Simulation summary

## amorphous In-Ga-Zn oxide (In:Ga:Zn = 2:2:1), H atom (of a hydroxyl; nearest O at 0.992 and 1.74 Å; its O has Ga at 2.06 Å (which has 5 O), Zn at 2.09 Å (5 O), Zn at 2.10 Å (4 O)) at interstitial H (charge -1; as a hydroxyl; nearest metals Zn at 2.5 Å, Ga at 2.5 Å, In at 2.8 Å, Zn at 2.8 Å and In at 3.0 Å)
DFT-r2SCAN results
remark: such values missed their lab check, which had only other elements; a learned potential made the glass; metals trap two of the electrons, and in HSE06 such forms are almost never as stable as charge +1
quadrupole coupling C_Q of ²H: 0.217 MHz
field-gradient asymmetry η: 0.05

## InGaZnO4 in the amorphous phase, H atom (neighbours Zn at 1.66 Å (which has 3 O), In at 2.00 Å (4 O); nearest O at 2.69 and 2.78 Å) at an O vacancy holding one H (charge +1; as H on metal; the missing O was bonded to 3 In and 1 Zn; nearest metals Zn at 1.8 Å, In at 2.1 Å, In at 2.4 Å, In at 2.5 Å and Ga at 3.6 Å)
DFT-r2SCAN results
remark: such values missed their lab check, which had only other elements; a learned potential made the glass
quadrupole coupling C_Q of ²H: 0.071 MHz
field-gradient asymmetry η: 0.05

## amorphous multicomponent oxide with In, Ga and Zn cations in a mole ratio of 4:1:1, H atom (neighbours Zn at 1.74 Å (which has 3 O), In at 2.32 Å (5 O), In at 2.37 Å (5 O); nearest O at 2.50 and 2.64 Å) at interstitial H (charge -1; as H on metal; nearest metals Zn at 1.7 Å, In at 2.3 Å, In at 2.4 Å, In at 2.5 Å and In at 3.0 Å)
LAK on r2SCAN geometries results
remark: such values missed their lab check, which had only other elements; a learned potential made the glass; usually not the lowest form at this charge; includes a lasting rearrangement of the glass
quadrupole coupling C_Q of ²H: 0.032 MHz
field-gradient asymmetry η: 0.15

## amorphous multicomponent oxide with In, Ga and Zn cations in a mole ratio of 3:1:2, H atom (of a hydroxyl; nearest O at 0.979 and 1.80 Å; its O has Zn at 2.14 Å (which has 5 O), In at 2.15 Å (6 O), In at 2.57 Å (6 O)) at interstitial H (charge +1; as a hydroxyl; nearest metals Zn at 2.4 Å, In at 2.5 Å, In at 2.7 Å, Ga at 3.0 Å and In at 3.0 Å)
LAK on r2SCAN geometries results
remark: such values missed their lab check, which had only other elements; a learned potential made the glass
quadrupole coupling C_Q of ²H: 0.250 MHz
field-gradient asymmetry η: 0.04

## amorphous In-Ga-Zn oxide (In:Ga:Zn = 3:1:1), H atom (neighbours Zn at 1.76 Å (which has 3 O), In at 1.91 Å (5 O), In at 2.01 Å (5 O); nearest O at 2.49 and 2.57 Å) at an O vacancy holding one H (charge -1; as H on metal; the missing O was bonded to 2 In and 1 Zn; nearest metals In at 1.6 Å, In at 2.1 Å, In at 2.2 Å, Zn at 2.6 Å and Zn at 3.1 Å)
DFT-r2SCAN results
remark: such values missed their lab check, which had only other elements; a learned potential made the glass; it may ionize in a larger cell; metals trap two of the electrons, and in HSE06 such forms are almost never as stable as charge +1
quadrupole coupling C_Q of ²H: -0.047 MHz
field-gradient asymmetry η: 0.12

## amorphous In2O3, H atom (neighbours In at 1.79 Å (which has 5 O), In at 1.86 Å (4 O); nearest O at 2.31 and 2.59 Å) at interstitial H (charge -1; as H on metal; nearest metals In at 1.8 Å, In at 1.9 Å, In at 2.8 Å, In at 2.9 Å and In at 3.5 Å)
LAK on r2SCAN geometries results
remark: such values missed their lab check, which had only other elements; a learned potential made the glass; usually not the lowest form at this charge
quadrupole coupling C_Q of ²H: 0.081 MHz
field-gradient asymmetry η: 0.13

## amorphous multicomponent oxide with In, Ga and Zn cations in a mole ratio of 2:1:1, H atom (neighbours Zn at 1.68 Å (which has 3 O), Zn at 1.69 Å (3 O); nearest O at 2.56 and 2.65 Å) at interstitial H (charge -1; as H on metal; nearest metals Zn at 1.7 Å, Zn at 1.7 Å, In at 2.5 Å, Ga at 3.0 Å and Zn at 3.2 Å)
DFT-r2SCAN results
remark: such values missed their lab check, which had only other elements; a learned potential made the glass; usually not the lowest form at this charge
quadrupole coupling C_Q of ²H: 0.073 MHz
field-gradient asymmetry η: 0.26

## a-InZnO (In:Zn = 1:1), H atom (of a hydroxyl; nearest O at 0.970 and 2.42 Å; its O has In at 2.15 Å (which has 6 O), In at 2.16 Å (5 O), In at 2.64 Å (6 O)) at interstitial H (charge +1; as a hydroxyl; nearest metals In at 2.5 Å, In at 2.6 Å, In at 2.9 Å, In at 3.2 Å and Zn at 3.2 Å)
DFT-r2SCAN results
remark: such values missed their lab check, which had only other elements; a learned potential made the glass; includes a lasting rearrangement of the glass
quadrupole coupling C_Q of ²H: 0.289 MHz
field-gradient asymmetry η: 0.05

## amorphous Ga-Zn oxide (Ga:Zn = 1:1), H atom (neighbours Zn at 1.63 Å (which has 3 O), Ga at 1.64 Å (3 O); nearest O at 2.54 and 2.66 Å) at an O vacancy holding two H (charge +2; as one H on metal and a hydroxyl; the missing O was bonded to 2 Ga and 1 Zn; nearest metals Ga at 1.7 Å, Ga at 2.1 Å, Zn at 2.2 Å, Zn at 3.3 Å and Zn at 3.5 Å)
LAK on r2SCAN geometries results
remark: such values missed their lab check, which had only other elements; a learned potential made the glass
quadrupole coupling C_Q of ²H: 0.114 MHz
field-gradient asymmetry η: 0.02